Calculated properties

Compound	Symmetry	System	Theory	Remark	Result
hafnium diboride	P6/mmm	F bound to the B vacancy, F adjacent to 3 Hf and 4 B	r2SCAN meta-GGA	not checked against measurements	vacancy trapping energy of interstitial fluorine neglecting zero-point energy (positive when trapping is favorable) 3.24 eV; ZPE-corrected binding energy of interstitial fluorine to the vacancy (positive for attraction) 3.25 eV
hafnium carbide	Fm-3m	F bound to the Hf vacancy, F coordinated by 5 Hf and 1 C, host C displaced from the lattice sites	PBEsol on rescaled r²SCAN geometries	not checked against measurements; the lone vacancy reconstructs, with host C displaced off the lattice sites	vacancy trapping energy of interstitial fluorine neglecting zero-point energy (positive when trapping is favorable) 5.23 eV; zero-point-corrected vacancy binding energy E_bind of interstitial F (ZPE from r2SCAN, positive when binding is favorable) 5.24 eV